First-principles data

Task: estimate the hybrid DFT (HSE06) result for interstitial H in Ag2SiO3 [P212121].
Answer: (+/0) level relative to the valence band maximum 1.93 eV and (+/0) level's depth below the conduction band minimum 0.09 eV

Q: What does r²SCAN with HSE06 band edges give for Li on Ca's site in CaHfS3 [Pnma] (in the growth that favours it most) (remark: further charges may be stable)?
A: The formation energy in the +3 charge state with the Fermi level at the valence band maximum is 0.45 eV, the formation energy in the +1 charge state with the Fermi level at the valence band maximum is 1.25 eV and the formation energy in the -1 charge state with the Fermi level at the valence band maximum is 1.72 eV.

Task: estimate the DFT (r2SCAN) result for a silicon-for-zirconium substitution neighboring a titanium-for-zirconium substitution (Si_Zr–Ti_Zr) in monoclinic ZrO2 (remark: some electrons of Si_Zr–Ti_Zr(-3) may be the host's own; some electrons of Si_Zr(-2) may be the host's own).
Answer: association energy (Si_Zr^{2-} + Ti_Zr^{-} → (Si_Zr-Ti_Zr)^{3-}, positive if bound) 0.11 eV

Q: What does r²SCAN with HSE06 band edges give for Pt on Si's site in β-Si3N4 [P63/m]?
A: The ZPL for capture of a valence-band hole (initial charge state -2) is 3.40 eV, the reorganisation energy λ for hole capture by a centre of charge -2 is 0.96 eV, the mean phonon energy of the q → q + 1 hole-capture transition with q = -2 is 67 meV, the Huang–Rhys factor (lower bound) for hole capture in the -2 charge state is 14.4, the classical nonradiative hole-trapping barrier (defect charge -2 before capture) is 1.55 eV and the PL band maximum ħω_max for radiative capture of a VBM hole in charge state -2 is 2.44 eV.